Formula  Case  Theory  Remark  (0/-2) charge transition level above the a-HfO₂ VBM [eV]
single oxygen vacancy co-decorated with H and F near the amorphous HfO₂/amorphous SiO₂ heterointerface  0.3 Å into the a-HfO₂ from interface 1  HISS  one site in one model; the glass itself may hold the carrier; the same calculation in HSE06 missed its lab check  5.43